* a free-standing (110) film of 6 cation layers cut from rutile (P42/mnm) TiO2, 2×1 cell, bare, doped with 2 Gd for Ti and 1 O vacancy per 38 Å² cell, dopants in the middle layers: PBEsol on r2SCAN+rVV10 geometries (remark: not checked against measurements) solution energy (taking up bixbyite Gd2O3 and giving off rutile TiO2) 0.601 eV per Gd, absolute difference in vacuum-level step between the doped and undoped films 0.75 eV
* free-standing (001) slab of monoclinic (P21/c) Hf0.5Zr0.5O2 with 6 cation layers, Hf/Zr planar ordering, 2×1 surface supercell, bare, 2 Gd_Hf and 1 V_O per 53 Å² cell, dopants in the outermost cation layer at the face that was at the lower vacuum level before doping: PBEsol on r2SCAN+rVV10 geometries (remark: not checked against measurements) solution energy with chemical potentials set by bixbyite-type Gd2O3 and m-HfO2 -0.299 eV per Gd, change with doping in E_vac(high) − E_vac(low), with high and low denoting the faces as ranked before doping 0.73 eV